First-principles data

When Ni2Pd4Pt3 (Cmmm) is calculated with r²SCAN, the K0 is 213 GPa.

We ran r²SCAN on Cs2Ga2O(BO3)2 (P21/c) and found that its K0 is 35 GPa.

When MnGa3O6 (P-1) is calculated with r²SCAN, the K0 is 163 GPa.

We ran r2SCAN+rVV10 on Be8BPO6N4 (P21) and found that its K0 is 246 GPa.

We ran r²SCAN on Zr32O9N27 (P31m) and found that its K0 is 217 GPa.

We ran r2SCAN+rVV10 on β-Li3VO4 and found that its K0 is 72 GPa.

We ran r²SCAN on half-Heusler TaCoSn and found that its K0 is 180 GPa.

When NaCo2O4 (P21/m) is calculated with r2SCAN+U+rVV10, the K0 is 104 GPa.

When LiAgZn4Al2O8 (P21) is calculated with r²SCAN, the K0 is 128 GPa.

When LiVO3·H2O (P21/m) is calculated with r2SCAN+rVV10, the K0 is 59 GPa.

We ran r²SCAN on Lu4Hf2C5 (P-3m1) and found that its K0 is 108 GPa.

When LaNdO3 (R3c) is calculated with r²SCAN, the K0 is 115 GPa.

We ran r2SCAN+D4 on FrLi2Al6Sb3Te6 (P-4m2) and found that its K0 is 36 GPa.

We ran r²SCAN on Mn5Al8 (I4/m) and found that its K0 is 110 GPa.

We ran r²SCAN on YMgAl (P-62m) and found that its K0 is 60 GPa.

When InSiAsO6 (P312) is calculated with r2SCAN+rVV10, the K0 is 217 GPa.